First-principles data

With TM, we obtain for LiLa₂TaO₆ [P2₁/c, monoclinic] (shear strain of +3.6% between the [100] and [010] directions) a calculated E_gap of 4.0 eV.
With mBEEF, we obtain for MgHf3N4 [I4/mmm] (+2.25% uniaxial strain along [001], other dimensions held) a calculated E_gap of 0.0 eV.
With HSE, we obtain for Sc₂YAlN₄ [Cm, monoclinic] a calculated E_gap of 1.4 eV.
With r²SCAN, we obtain for Li₃AgLu₄Te₈ [P-3m1, trigonal] a calculated E_gap of 1.2 eV.
Calculations on dicyanogen [Pbca, orthorhombic] (under biaxial strain of +1% in the (001) plane) with evGW@r²SCAN yield a calculated E_gap of 10.0 eV.
With EV93, we obtain for BaCaAl₄O₈ [Pm, monoclinic] (biaxially strained by -2.25% in the (100) plane, cell otherwise fixed) a calculated E_gap of 4.9 eV.
Calculations on AgCuS₆ [C2/m, monoclinic] with rev-vdW-DF2 yield a calculated E_gap of 0.0 eV.
Calculations on NbNiSi [Imma, orthorhombic] with vdW-DF-cx yield a calculated E_gap of 0.0 eV.
Calculations on Zr₂SnSSe₅ [Cm, monoclinic] (under biaxial strain of +1.6% in the (001) plane) with HSE06+D3(BJ) yield a calculated E_gap of 0.4 eV.
With PBE0, we obtain for GaAlN₂ [Pca2₁, orthorhombic] a calculated E_gap of 5.1 eV.
With DD-RSH-CAM, we obtain for CdI2-type silicon disulfide (shear strain of +4.5% between the [0001] and [1-100] directions) a calculated E_gap of 2.4 eV.
Calculations on InB₂Sb₃ [Imm2, orthorhombic] with r²SCAN yield a calculated E_gap of 0.0 eV.
With HISS, we obtain for C20H16 [P-1] (at 1.5 GPa) a calculated E_gap of 4.0 eV.
Calculations on InZrN2 [Imma] with LDA yield a calculated E_gap of 0.0 eV.
Calculations on HfZrNb₂N₄ [P3m1, trigonal] with r²SCAN+D3(BJ) yield a calculated E_gap of 0.0 eV.
Calculations on chi-WCo₃ (under biaxial strain of +1.2% in the (0001) plane) with HSEsol yield a calculated E_gap of 0.0 eV.